Computed values

Crystal	Space group	System	Theory	Result
Hf₂SnGeO₈	Immm	P = 10 GPa	MACE-MPA-0 (machine-learned potential)	minimum optical phonon frequency ω_min at the Γ point (imaginary modes negative) 35.65 cm-1
Ta₂NiS₅	Cmcm	-0.5% (010) biaxial strain	PBE+D3(BJ)	minimum optical phonon frequency ω_min at the Γ point (imaginary modes negative) 41.03 cm-1
hexagonal-diamond Ge	P6₃/mmc	-2.4% (101̄0) biaxial strain, out-of-plane dimension fixed	Tersoff (force field)	minimum optical phonon frequency ω_min at the Γ point (imaginary modes negative) 108.9 cm-1
Ga₂SeS	P3̄m1	-	RPBE+D3	minimum optical phonon frequency ω_min at the Γ point (imaginary modes negative) 22.12 cm-1
Ba2O3	I41md	-	PBE+D3	minimum optical phonon frequency ω_min at the Γ point (imaginary modes negative) 43.37 cm-1
TaCrC₂	R3̄m	-	SevenNet-l3i5 (machine-learned potential)	minimum optical phonon frequency ω_min at the Γ point (imaginary modes negative) 81.13 cm-1
WS2	-	sheet, +0.75% biaxial strain in its plane	Stillinger-Weber (force field)	minimum optical phonon frequency ω_min at the Γ point (imaginary modes negative) 276.6 cm-1
ScAlB2N4	Pm	-	PET-OMat-S (machine-learned potential)	minimum optical phonon frequency ω_min at the Γ point (imaginary modes negative) 81.75 cm-1
InAuTe	P63/mmc	-	PBEsol	minimum optical phonon frequency ω_min at the Γ point (imaginary modes negative) -47.39 cm-1
AgScF₄	R3̄m	-	SevenNet-l3i5 (machine-learned potential)	minimum optical phonon frequency ω_min at the Γ point (imaginary modes negative) 73.68 cm-1
CaBe₃O₄	P6̄2c	-	PBE	minimum optical phonon frequency ω_min at the Γ point (imaginary modes negative) -140.5 cm-1; ε∞ (isotropic average) 3.149; orientationally averaged refractive index in the long-wavelength limit 1.775; birefringence Δn (ne − no) 0.014
B₂NP	R3m	-	PBEsol	minimum optical phonon frequency ω_min at the Γ point (imaginary modes negative) 291.9 cm-1
rhombohedral Sb₂Se₃	-	-	PBE+D3(BJ)	minimum optical phonon frequency ω_min at the Γ point (imaginary modes negative) 54.59 cm-1
InGaAlSb3	Cm	-	r²SCAN	minimum optical phonon frequency ω_min at the Γ point (imaginary modes negative) 50.26 cm-1
Sr₂TiNbO₆	P4/mmm	-	MACE-MPA-0 (machine-learned potential)	minimum optical phonon frequency ω_min at the Γ point (imaginary modes negative) 72.76 cm-1
CdHgBe₂S₄	P3m1	uniaxial [0001] strain of -0.75%	PBEsol	minimum optical phonon frequency ω_min at the Γ point (imaginary modes negative) 22.79 cm-1